Within PET-OMAD-S (machine-learned potential), a neutral N vacancy (site 2 of 4) in InGa5N4As2 (Cm) (36-atom cell, from the pure elements) is found to have a defect formation energy of 1.71 eV.
Within DFT-r2SCAN, a neutral sulfur vacancy (next to 6 Y) in Y2MgS3 (#164) (relative to the pure elements, supercell of 24 atoms) is found to have a defect formation energy of 4.88 eV.
A neutral Ga vacancy in Y3Fe4Ga4 (I-42m) (33-atom cell, from the pure elements) was studied in MACE-MPA-0 (machine-learned potential), where its defect formation energy equals 1.80 eV.
Within DFT-PBEsol, a neutral manganese-on-nickel antisite defect (site 1 of 5) in Ni14MnV (#123) (relative to the pure elements, supercell of 32 atoms) is found to have a defect formation energy of -0.38 eV.
A neutral iridium vacancy (5-fold site) in NiIr3La2P4 (#115) (relative to the pure elements, supercell of 40 atoms) was studied in DFT-r2SCAN, where its defect formation energy equals 1.86 eV.
Within r2SCAN+D4+SOC, a neutral sulfur vacancy in Se2S (#4) (48-atom simulation cell, S-rich chemical potentials) (remark: doubtful: it includes the strain energy of another functional's geometry) is found to have a defect formation energy of 1.19 eV.
Within DFT-PBEsol, a neutral Al interstitial in Ca2Zn4AlGe3 (P-4m2) (40-atom cell, from the pure elements) (remark: doubtful: a label or description may not fit the structure that was computed) is found to have a defect formation energy of 2.83 eV.
A neutral molybdenum vacancy (next to 5 Se and 1 Te) in Mo2Ta2Se7Te (#6) (relative to the pure elements, supercell of 24 atoms) was studied in SevenNet-l3i5 (machine-learned potential) (remark: doubtful: it includes the strain energy of another functional's geometry), where its defect formation energy equals 2.89 eV.
Within BEEF-vdW, a neutral Sn vacancy (site 3 of 6) in CoAu2Cu3Sn6 (P3m1) (36-atom cell, from the pure elements) (remark: doubtful: it includes the strain energy of another functional's geometry) is found to have a defect formation energy of 0.67 eV.
A neutral antimony vacancy in Au2GeSb (#166) (relative to the pure elements, supercell of 28 atoms) was studied in DFT-PBEsol (remark: doubtful: the cell's symmetry or starting geometry may have kept it from a lower structure), where its defect formation energy equals 0.97 eV.
A neutral palladium vacancy (site 3 of 3) in Pd4Sr2GeAs3 (#115) (relative to the pure elements, supercell of 30 atoms) was studied in DFT-r2SCAN, where its defect formation energy equals 1.37 eV.
Within DFT-HSE06, a neutral gold vacancy in InAuSb (#156) (relative to the pure elements, supercell of 27 atoms) (remark: doubtful: it includes the strain energy of another functional's geometry) is found to have a defect formation energy of 0.32 eV.
The neutral oxygen interstitial in NbMo2TiS8 (#44) (relative to the pure elements, supercell of 24 atoms) was studied in DFT-r2SCAN (remark: doubtful: it includes the strain energy of another functional's geometry), where its defect formation energy equals -0.47 eV.
The neutral boron interstitial in GaPtSc (#187) (relative to the pure elements, supercell of 36 atoms) was studied in DFT-PBEsol (remark: doubtful), where its defect formation energy equals 0.37 eV.
A neutral aluminum vacancy (site 2 of 2) in Al3Ru4Ti (#139) (relative to the pure elements, supercell of 32 atoms) was studied in mBEEF (remark: doubtful: it includes the strain energy of another functional's geometry), where its defect formation energy equals 5.01 eV.
Within DFT-PBEsol, a neutral gallium-on-arsenic antisite defect (site 3 of 4) in AlGa6As7 (#44) (relative to the pure elements, supercell of 28 atoms) is found to have a defect formation energy of 1.97 eV.